First-principles data

compound & space group & case & method & remark & highest phonon wavenumber at q = 0 (without LO–TO splitting) [cm⁻¹] \\
\hline
CdInAsS & R3m & - & vdW-DF2 & without LO-TO splitting & 232 \\
NiAs-type scandium monotelluride & - & biaxial ε∥ = +2%, (11-20) plane & PBEsol & without LO-TO splitting & 221 \\